First-principles data

substitutional Cd on the B site next to V_N in suspended monolayer h-BN was studied in r2SCAN+rVV10+SOC (remark: the conduction band edge is a weakly bound state; such values missed their lab check), where its donor ionization energy (0/1+) equals 5.71 eV and its transition level ε(1−/0) measured down from the CBM equals 0.94 eV.
Within DD-PBE0, amorphous gallium zinc oxide (Ga:Zn = 1:2 in atomic ratio) with interstitial oxygen (at a site where it rests at charge 0 as a peroxide ion, with O bonded to Ga at 1.94 Å, Ga at 1.94 Å, and O bonded to Zn at 2.05 Å, Zn at 2.06 Å) (remark: a learned potential made the glass; not checked against measurements, and a related check on crystals missed; one site in one model; a lower form exists; includes a lasting rearrangement of the glass) is found to have a transition level ε(2−/0) measured down from the CBM of 2.05 eV and a transition level ε(2−/0) measured from the VBM of 1.96 eV.
Within HSE06 (relaxed in HSE06), self-trapped holes (a peroxide at charge +2) in amorphous Ga-Zn oxide (Ga:Zn = 1:1) (mean over sites at the top of the valence band) (remark: a learned potential made the glass; not checked against measurements, and a related check on crystals missed) is found to have a transition level ε(0/2+) measured down from the CBM of 2.22 eV, a transition level ε(1+/2+) measured down from the CBM of 1.90 eV, a donor ionization energy (0/1+) of 2.54 eV, a transition level ε(0/2+) measured from the VBM of 0.75 eV, a transition level ε(1+/2+) measured from the VBM of 1.07 eV and a transition level ε(0/1+) measured from the VBM of 0.43 eV.
Within HSE06 (relaxed in HSE06), amorphous indium zinc oxide (In:Zn = 1:5 in atomic ratio) with interstitial oxygen (mean over sites) (remark: a learned potential made the glass; not checked against measurements, and a related check on crystals missed) is found to have a transition level ε(1−/0) measured down from the CBM of 0.37 eV.
amorphous indium tungsten oxide (In:W = 5:1 in atomic ratio) with interstitial hydrogen (165-atom sample no. 5) was studied in HSE06 (remark: a learned potential made the glass; not checked against measurements; the RPA puts such levels lower in energy), where its energy below the CB edge at which the formation energies of the most stable +1 site and the most stable -1 site cross (hydride only for charge -1) equals -0.57 eV and its CTL (+1/-1) depth from the CBM, most stable site at each charge equals -0.25 eV.
Within DD-RSH-CAM, interstitial Cu in α-GeSe (Pnma) (remark: a lower state may be missing; less sure for a partly filled d or f shell; this method missed its lab check) is found to have a transition level ε(1−/1+) measured down from the CBM of 0.23 eV.
Within HSE06, an O vacancy in amorphous In-Sc oxide (In:Sc = 5:1) (mean over 3 sites with 4 In around the O site) (remark: a learned potential made the glass; not checked against measurements; the RPA puts such levels lower in energy; leaves out sites that trap nothing; at some sites another trap is over 1 eV lower) is found to have a transition level ε(0/2+) measured down from the CBM of -0.09 eV, an E$_{CBM}$ − ε(+2/0), with any energy-lowering hop made in each charge state of -0.28 eV and a depth of the +2/0 charge-transition level below the conduction-band minimum, same site for both charge states of 0.00 eV.
Within DD-RSH-CAM, Sb on Ga's site in CuAu-ordered GaAlAs2 (P-4m2) (an ordered alloy) (remark: a charge may not be stable) is found to have a transition level ε(1−/0) measured down from the CBM of 0.02 eV.
F on O's site in amorphous In-Zn oxide (In:Zn = 1:3) (at an O site originally bonded to Zn at 1.99 Å, Zn at 2.02 Å, In at 2.13 Å, In at 2.30 Å) was studied in HSE06 (remark: a learned potential made the glass; not checked against measurements; one site in one model; one of its charges may have a lower form; includes a lasting rearrangement of the glass), where its transition level ε(1−/1+) measured down from the CBM equals -1.11 eV.
interstitial H in amorphous In-Sn-Zn oxide (In:Sn:Zn = 4:1:1) (150-atom sample no. 1) was studied in r2SCAN (remark: a learned potential made the glass; not checked against measurements; the RPA puts such levels lower in energy), where its energy below the CB edge at which the formation energies of the most stable +1 site and the most stable -1 site cross (hydride only for charge -1) equals -1.33 eV.
Within HISS, interstitial O in amorphous InGaZnO4 of low density (4.75 g/cm³) (at a site where it rests at charge 0 as a peroxide ion, with O bonded to Zn at 1.96 Å, Ga at 2.13 Å, and O bonded to Zn at 2.02 Å, In at 2.16 Å) (remark: a learned potential made the glass; not checked against measurements, and a related check on crystals missed; a single hole may be bound too weakly; one site in one model; a lower form of another sort isn't counted) is found to have a transition level ε(2−/1−) measured down from the CBM of 1.90 eV and a transition level ε(2−/1−) measured from the VBM of 1.69 eV.
Within r2SCAN, O at an interstitial site in amorphous In-Ga-Zn oxide (In:Ga:Zn = 1:1:2 at. ratio) (at a site where it rests at charge 0 as a peroxide ion, with O bonded to Ga at 1.93 Å, Zn at 2.04 Å, and O bonded to Ga at 1.89 Å, Zn at 1.97 Å) (remark: a learned potential made the glass; not checked against measurements, and a related check on crystals missed; the RPA puts such levels lower in energy; one site in one model; includes a lasting rearrangement of the glass) is found to have a transition level ε(2−/0) measured down from the CBM of 1.16 eV.